ωB97M-V//ωB97X-D3(BJ) predicts that the gas-phase dissociation Y(MeCp)3⁻ → Y(MeCp)2⁻ + MeCp (remark: not checked against measurements; spin-contaminated; more diffuse functions might bind the anion more) has a dissociation energy at 0 K of 4.01 eV.
ωB97M-V/SMD//B3LYP-D4 predicts that the second transition state in the aqueous cleavage of the Al-O bond of Al(OH)2(H2O)-OSi(OH)3 (a cluster model of a silicate of Al) by Cl⁻ (3 further explicit waters, etchant at 1 mol/L, a path on which the metal first binds the new group; at this point: Al-O breaks) has a Wiberg index of the scissile Al–O bond to the leaving group of 0.19, a net atomic charge of the aluminum centre from intrinsic atomic orbitals of 1.34 e and an IAO partial charge of the leaving oxygen atom of -0.87 e.
rev-vdW-DF2//r2SCAN+rVV10 predicts that tetrakis(dimethylamido)hafnium adsorbed on a full inhibitor layer of acetylacetone (enol) (bound by Hacac + NH2* → C5H7O2* + NH3; 3.4 per nm²) on amorphous Si3N4 with 4.3 NH2 and 4.3 NH per nm² (1.16 nm² cell) (remark: not checked against measurements; one patch of a glass that a learned potential made; the slab has a lower form) has an energy of molecular adsorption, with negative values meaning bound of -0.85 eV.
RPBE//rev-vdW-DF2 predicts that the reaction WBr5(g) + 9 SiH3Cl(g) → WSi2(s) + 5/2 SiBr2(g) + 9/2 SiCl2(g) + 27/2 H2(g) (remark: this method missed its lab check, putting depositions too far uphill) has a ΔE$_{elec}$ of reaction of 5.27 eV, a thermodynamic driving force as ΔG of reaction at 200 °C, each gas at 1 bar of -1.62 eV, a thermodynamic driving force as ΔG of reaction at 300 °C, each gas at 1 bar of -2.89 eV and a thermodynamic driving force as ΔG of reaction at 400 °C, each gas at 1 bar of -4.18 eV.
r2SCAN predicts that a carbon dopant on a silicon site paired with a vacant oxygen site in quartz (silica) (P3$_2$21, trigonal) (charge -2) has an O Bader charge (one atom, 3.0 Å from the defect center) of -1.63 e, an O Bader charge (one atom, 3.1 Å from the defect center) of -1.62 e, a Si Bader charge (one atom, 3.1 Å from the defect center) of 3.23 e, an O Bader charge (one atom, 3.4 Å from the defect center) of -1.62 e, an O Bader charge (one atom, 3.7 Å from the defect center) of -1.61 e and a Si Bader charge (one atom, 3.8 Å from the defect center) of 3.17 e.
PBEsol predicts that orthorhombic strontium stannate (Pnma, orthorhombic) has a static dielectric constant κ (at 0 K) of 17.1.
CCSD(T)//ωB97X-D3(BJ) predicts that the gas-phase dipolar dissociation e⁻ + W(N$_2$) → N$_2$⁺ + W⁻ + e⁻ (remark: not checked against measurements; includes a large, rough spin-orbit shift; a ground state's spin is unsure) has a thermochemical threshold at 0 K of 14.99 eV.
r2SCAN+rVV10//rev-vdW-DF2 gives IrSi(011) (Si termination, axes b < a < c) with a NH adlayer (1.57 nm² cell) (remark: not checked against measurements; lies above a mixture of thinner and denser layers in rev-vdW-DF2) a mean energy of formation per adsorbate from NH$_3$(g) and H$_2$(g) at 2.5 per nm² of 0.35 eV, a mean energy of formation per adsorbate from NH$_3$(g) and H$_2$(g) at 5.1 per nm² of 0.31 eV and a mean energy of formation per adsorbate from NH$_3$(g) and H$_2$(g) at 7.6 per nm² of 0.27 eV.